formula & space group & system & theory & remark & result & experiment \\
\hline
WReSTe$_3$ & P3m1 & - & rSCAN & - & DOS within ~0.2 eV of E$_F$ 0.416 states/eV per atom & - \\
Cr$_3$Fe$_3$Ga$_2$ & Amm2 & - & DFT (PBEsol) & - & DOS within ~0.2 eV of E$_F$ 0.931 states/eV per atom; degree of spin polarisation around E$_F$ 27.42 %; maximum local spin moment 1.848 μ_B & - \\
MnB2 & P6/mmm & - & WC & not the ground state & DOS within ~0.2 eV of E$_F$ 0.308 states/eV per atom; mean carrier speed at the Fermi energy 5.046 10⁵ m/s; degree of spin polarisation around E$_F$ -1.30 %; maximum local spin moment 1.728 μ_B & ordered moment = 2.6 μB (for Mn, 77 K) \\
orthorhombic NiGe & Pnma & under biaxial strain of +2% in the (010) plane & DFT (PBEsol) & - & DOS within ~0.2 eV of E$_F$ 0.351 states/eV per atom & - \\
RuCoPtNi & Pmmm & on the lattice of FeCoPtNi & rev-vdW-DF2 & - & DOS within ~0.2 eV of E$_F$ 1.625 states/eV per atom; degree of spin polarisation around E$_F$ -13.55 %; maximum local spin moment 1.043 μ_B & - \\
Zr3C & P6322 & - & DFT (PBEsol) & - & DOS within ~0.2 eV of E$_F$ 0.970 states/eV per atom & - \\
Ir$_2$Cu$_3$Al$_3$ & P$\bar{6}$m2 & - & DFT (PBEsol) & - & DOS within ~0.2 eV of E$_F$ 0.404 states/eV per atom & - \\
Co$_2$Ni$_3$Cu$_2$ & R3m & - & AM05 & - & DOS within ~0.2 eV of E$_F$ 1.066 states/eV per atom; degree of spin polarisation around E$_F$ -66.50 %; maximum local spin moment 1.718 μ_B & - \\
WAsBr & - & two-dimensional (2D) nanosheet, in-plane ε$_{xx}$ = ε$_{yy}$ = +1% & DFT (PBEsol) & doubtful & DOS within ~0.2 eV of E$_F$ 0.259 states/eV per atom & - \\
AlLi & P$\bar{6}$m2 & using the AlZn cell parameters & DFT (PBE) & - & DOS within ~0.2 eV of E$_F$ 0.271 states/eV per atom; mean carrier speed at the Fermi energy 9.508 10⁵ m/s & - \\
CoB & Pnma & - & DFT (PBE) & doubtful & DOS within ~0.2 eV of E$_F$ 0.165 states/eV per atom & - \\
fcc Ag & - & - & LDA (VWN) & - & DOS within ~0.2 eV of E$_F$ 0.276 states/eV per atom; mean carrier speed at the Fermi energy 13.88 10⁵ m/s & - \\
monoclinic WP$_2$ & - & - & WC & - & DOS within ~0.2 eV of E$_F$ 0.288 states/eV per atom & - \\
RuNi$_2$Ge & Fm$\bar{3}$m & using the RuNi$_2$Cd cell parameters & DFT (PBE) & - & DOS within ~0.2 eV of E$_F$ 1.386 states/eV per atom; mean carrier speed at the Fermi energy 2.188 10⁵ m/s; degree of spin polarisation around E$_F$ -39.75 %; maximum local spin moment 1.003 μ_B & - \\
Ta$_5$CO$_4$ & R$\bar{3}$m & at 3 GPa & DFT (PBEsol) & - & DOS within ~0.2 eV of E$_F$ 0.427 states/eV per atom & - \\
ScZr3Si4 & Imm2 & - & DFT (LDA) & - & DOS within ~0.2 eV of E$_F$ 0.452 states/eV per atom & - \\
Mn$_3$Ru$_3$Ge$_2$ & Amm2 & - & vdW-DF-cx & - & DOS within ~0.2 eV of E$_F$ 0.950 states/eV per atom; degree of spin polarisation around E$_F$ -8.42 %; maximum local spin moment 2.552 μ_B & - \\
TiNbSiGe & Pmm2 & +2% (001) biaxial strain, out-of-plane dimension fixed & DFT (PBE) & - & DOS within ~0.2 eV of E$_F$ 0.580 states/eV per atom; energy relative to the unstrained structure 14.64 meV atom⁻¹; mean biaxial stress (tension positive) 6.785 GPa & - \\
rhombohedral Bi & R$\bar{3}$m & - & rSCAN & doubtful & DOS within ~0.2 eV of E$_F$ 0.062 states/eV per atom & - \\
TaWCN & R3m & - & rSCAN & - & DOS within ~0.2 eV of E$_F$ 0.297 states/eV per atom; mean carrier speed at the Fermi energy 7.061 10⁵ m/s & - \\
LuLaTe$_6$ & - & two-dimensional (2D) nanosheet, in-plane ε$_{xx}$ = ε$_{yy}$ = +1.2% & DFT (PBE) & doubtful & DOS within ~0.2 eV of E$_F$ 0.324 states/eV per atom & - \\
MnNi$_2$SnS$_6$ & Cm & under biaxial strain of +1.5% in the (001) plane & DFT (LDA) & - & DOS within ~0.2 eV of E$_F$ 0.551 states/eV per atom & - \\
MnPtNi6 & Pmm2 & - & DFT (LDA) & - & DOS within ~0.2 eV of E$_F$ 1.539 states/eV per atom; degree of spin polarisation around E$_F$ -36.86 %; maximum local spin moment 3.088 μ_B & - \\
Ge5SiC2 & R3m & +2% biaxial strain in the (0001) plane & GFN1-xTB (tight binding) & - & DOS within ~0.2 eV of E$_F$ 0.091 states/eV per atom; energy relative to the unstrained structure 7.831 meV atom⁻¹; mean biaxial stress (tension positive) 3.352 GPa & - \\
Ta$_2$Zr$_3$C$_5$ & P$\bar{6}$m2 & - & vdW-DF-cx & - & DOS within ~0.2 eV of E$_F$ 0.558 states/eV per atom & - \\
Ti$_3$VC$_2$N$_2$ & Cm & -3.6% (001) biaxial strain, out-of-plane dimension fixed & DFT (PBEsol) & - & DOS within ~0.2 eV of E$_F$ 0.381 states/eV per atom; energy relative to the unstrained structure 62.09 meV atom⁻¹; mean biaxial stress (tension positive) -32.20 GPa & - \\
ZrRuGe$_2$Si$_2$ & C2 & - & DFT (r2SCAN) & doubtful & DOS within ~0.2 eV of E$_F$ 0.198 states/eV per atom & - \\
MoNbSe$_4$ & P$\bar{6}$m2 & at 4 GPa & LAK & - & DOS within ~0.2 eV of E$_F$ 0.428 states/eV per atom & - \\
SrNi$_2$Ag$_3$ & P6/mmm & - & DFT (r2SCAN) & doubtful & DOS within ~0.2 eV of E$_F$ 0.498 states/eV per atom & - \\
CrCoAs$_2$ & Pmc2$_1$ & - & SCAN & - & DOS within ~0.2 eV of E$_F$ 0.351 states/eV per atom; degree of spin polarisation around E$_F$ -35.05 %; maximum local spin moment 2.549 μ_B & - \\
Sn$_2$PbSi & P3m1 & - & LAK & - & DOS within ~0.2 eV of E$_F$ 0.159 states/eV per atom; mean carrier speed at the Fermi energy 4.123 10⁵ m/s & - \\
Ta & Im-3m & +3.38% shear strain between [110] and [001] & DFT (PBE) & - & DOS within ~0.2 eV of E$_F$ 1.368 states/eV per atom; mean carrier speed at the Fermi energy 5.788 10⁵ m/s; energy relative to the unstrained structure 4.862 meV atom⁻¹; shear stress component 2.637 GPa & - \\